Simulation summary

| formula | symmetry | theory | calculated largest energy gap near the Fermi level [eV] | calculated HOMO-LUMO gap [eV] |
|---|---|---|---|---|
| monoclinic Sb2AsS2 | C2/m | HSE06+D3 | 0.585 | 0.585 |